compound & space group & system & method & result & experiment \\
\hline
Ag$_2$BaS$_2$ & No. 12 & ε$_{biaxial}$ = -3%, strain plane (10$\bar{1}$0) & PBEsol & cell parameter a 7.662 Å; b lattice parameter 4.185 Å; unit-cell parameter c 6.933 Å & - \\
AlB$_3$N$_4$ & No. 8 & Si$_{\mathrm{N}}$ defect (site 5 of 8), with 12.5% silicon & PBE & cell parameter a 11.06 Å; b lattice parameter 2.692 Å; unit-cell parameter c 10.58 Å; average bond length at the dopant site (4 nearest neighbors) 2.053 Å; change in average atomic volume 16.54 % & - \\
TiHfO$_4$ & No. 11 & P$_{\mathrm{O}}$ defect (next to 1 Ti), 1-in-32 replacement & PBEsol & cell parameter a 5.746 Å; b lattice parameter 3.404 Å; unit-cell parameter c 7.147 Å; ⟨d$_{NN}$⟩ at the dopant site 1.691 Å; change in average atomic volume 3.684 % & - \\
SnGeSi$_2$O$_8$ & No. 71 & Ta$_{\mathrm{Sn}}$ defect, 1-in-4 replacement & PBEsol & cell parameter a 5.770 Å; b lattice parameter 6.145 Å; unit-cell parameter c 6.312 Å; average bond length at the dopant site (6 nearest neighbors) 1.988 Å; change in average atomic volume 0.195 % & - \\
Bi$_2$In$_2$Ni$_3$ & No. 12 & - & PBE & cell parameter a 12.90 Å; b lattice parameter 4.179 Å; unit-cell parameter c 5.526 Å; density 9.694 g/cm3; average nearest-neighbor distance 2.649 Å; lattice angle β of the conventional cell 108.6 ° & - \\
Al$_2$MgS$_2$Se$_2$ & No. 109 & - & PBEsol & cell parameter a 7.368 Å; unit-cell parameter c 10.47 Å & - \\
alpha-cristobalite SiO$_2$ & No. 92 & - & PBEsol & cell parameter a 5.032 Å; unit-cell parameter c 7.017 Å; density 2.246 g/cm3; average nearest-neighbor distance 1.619 Å; smallest interatomic separation 1.619 Å & a = 4.973, c = 6.927 Å (low cristobalite, from used silica brick, X-ray diffraction), density = 2.26 g/cm³ (cristobalite, X-ray density, phase in fly ash sintered at 1200 C, X-ray diffraction) \\
MoTiSi$_4$ & No. 22 & - & PBE & cell parameter a 4.693 Å; b lattice parameter 8.281 Å; unit-cell parameter c 8.583 Å; density 5.101 g/cm3; average nearest-neighbor distance 2.522 Å; smallest interatomic separation 2.500 Å & - \\
GeSi$_2$N$_4$ & No. 74 & O$_{\mathrm{N}}$ defect (next to 1 Ge and 3 Si), 1-in-16 replacement & r2SCAN & cell parameter a 5.608 Å; b lattice parameter 5.602 Å; unit-cell parameter c 7.929 Å; average bond length at the dopant site (4 nearest neighbors) 2.018 Å; change in average atomic volume 1.046 % & - \\
GaIn$_2$P$_3$ & No. 156 & Sn$_{\mathrm{In}}$ defect (site 2 of 2), 1-in-8 replacement & PBEsol & cell parameter a 4.070 Å; unit-cell parameter c 9.952 Å; average bond length at the dopant site (4 nearest neighbors) 2.538 Å; change in average atomic volume 0.855 % & - \\
Sn$_3$S$_4$Se$_2$ & No. 164 & Br$_{\mathrm{Se}}$ defect, 1-in-8 replacement & PBE+D3(BJ) & cell parameter a 3.731 Å; unit-cell parameter c 17.75 Å; average bond length at the dopant site (3 nearest neighbors) 2.882 Å; change in average atomic volume 0.290 % & - \\
MoSSe & Cm & - & PBE+D3(BJ) & cell parameter a 12.51 Å; b lattice parameter 3.216 Å; unit-cell parameter c 9.618 Å; density 6.217 g/cm3; average nearest-neighbor distance 2.438 Å; lattice angle β of the conventional cell 121.0 ° & - \\
Mo & No. 229 & Cr$_{\mathrm{Mo}}$ defect, 1-in-32 replacement & PBE & cell parameter a 3.155 Å; average bond length at the dopant site (8 nearest neighbors) 2.708 Å; change in average atomic volume -0.747 % & - \\
InGa3Sb4 & P-4m2 & - & r2SCAN & cell parameter a 4.411 Å; unit-cell parameter c 12.49 Å & - \\
Sc4YN5 & C2/m & - & r2SCAN & cell parameter a 10.75 Å; b lattice parameter 3.240 Å; unit-cell parameter c 7.952 Å & - \\
Al$_2$W$_3$HfC$_2$ & No. 156 & Fe$_{\mathrm{Al}}$ defect (next to 6 Al and 6 W), 1-in-8 replacement & LDA & cell parameter a 3.026 Å; unit-cell parameter c 13.57 Å; average bond length at the dopant site (12 nearest neighbors) 2.879 Å; change in average atomic volume -0.519 % & - \\
Ga3In2Sb5 & R3m & Ge substituting for Sb (site 5 of 5), 20% Ge & PBEsol & cell parameter a 4.345 Å; unit-cell parameter c 54.28 Å; average bond length at the dopant site (4 nearest neighbors) 2.575 Å; change in average atomic volume -4.475 % & - \\
Nb3In & Pm-3n & Cd substituting for In, 1 in 8 & PBEsol & cell parameter a 5.254 Å; average bond length at the dopant site (12 nearest neighbors) 2.938 Å; change in average atomic volume -0.167 % & - \\
V$_2$Hf$_2$GeSi & No. 99 & - & PBEsol & cell parameter a 3.640 Å; unit-cell parameter c 7.156 Å & - \\
Si$_3$C$_5$ & No. 215 & - & PBEsol & cell parameter a 4.183 Å & - \\
GeSi$_{15}$ & No. 38 & B$_{\mathrm{Si}}$ defect (site 10 of 11), 1-in-30 replacement & PBEsol & cell parameter a 3.812 Å; b lattice parameter 7.616 Å; unit-cell parameter c 21.70 Å; average bond length at the dopant site (4 nearest neighbors) 2.071 Å; change in average atomic volume -2.959 % & - \\
CdSnO3 & C2/m & - & PBEsol & cell parameter a 11.98 Å; b lattice parameter 3.257 Å; unit-cell parameter c 7.339 Å & - \\
ScGe$_2$SbTe$_5$ & No. 156 & - & rev-vdW-DF2 & cell parameter a 4.215 Å; unit-cell parameter c 17.08 Å & - \\
NbTaK$_2$O$_6$ & No. 99 & Ru$_{\mathrm{Ta}}$ defect, 1-in-4 replacement & PBE & cell parameter a 4.003 Å; unit-cell parameter c 8.156 Å; average bond length at the dopant site (6 nearest neighbors) 1.995 Å; change in average atomic volume -1.166 % & - \\
CdMg$_3$ & - & (111) slab, ca. 8 Å thick & LDA & cell parameter a 6.135 Å; average nearest-neighbor distance 3.056 Å; geometric thickness (center to center of the outermost atoms) 5.232 Å & - \\
SnZnSi$_2$O$_7$ & No. 5 & Sb$_{\mathrm{Si}}$ defect, 1-in-6 replacement & PBEsol & cell parameter a 6.647 Å; b lattice parameter 8.312 Å; unit-cell parameter c 4.823 Å; average bond length at the dopant site (4 nearest neighbors) 1.996 Å; change in average atomic volume 3.683 % & - \\
face-centered cubic Ag & - & Zn$_{\mathrm{Ag}}$ defect, 1-in-27 replacement & PBE & cell parameter a 4.141 Å; average bond length at the dopant site (12 nearest neighbors) 2.903 Å; change in average atomic volume -0.674 % & - \\
Al$_5$In & No. 12 & - & PBE & cell parameter a 5.079 Å; b lattice parameter 9.107 Å; unit-cell parameter c 4.998 Å & - \\
HfZrC2 & R-3m & - & PBE & cell parameter a 3.309 Å; unit-cell parameter c 16.21 Å; density 9.517 g/cm3; average nearest-neighbor distance 2.335 Å; smallest interatomic separation 2.330 Å & - \\
GeC & - & sheet & PBEsol & cell parameter a 3.234 Å; geometric thickness (center to center of the outermost atoms) 0.000 Å & - \\
Al$_2$CuO$_4$ spinel & - & - & PBEsol & cell parameter a 8.087 Å; density 4.559 g/cm3; average nearest-neighbor distance 1.919 Å; mean interatomic distance between copper and its 4 nearest neighbouring atoms 1.949 Å & a = 8.086 Å (cubic spinel, 298 K), density = 4.6 g/cm³ (spinel, X-ray density) \\
Mg$_3$CdSeTe$_3$ & No. 25 & - & PBEsol & cell parameter a 4.489 Å; b lattice parameter 8.997 Å; unit-cell parameter c 6.302 Å & - \\